Simulation summary

Calculations on a neutral N interstitial (N_{i}) in Nb2V2CN3 (P3m1, no. 156) (32-atom cell, from the pure elements) with PET-OMat-S (machine-learned potential) yield a formation enthalpy of 3.9 eV.